## V₂MoO₈ (space group Cmm2), -2.25% strain along [010], no Poisson relaxation
HSE12 results
theoretical lowest direct bandgap: 3.083 eV

## Na₃Ag₂AuF₆ (space group C2/m), under biaxial strain of +0.8% in the (001) plane
r2SCANh results
theoretical lowest direct bandgap: 3.239 eV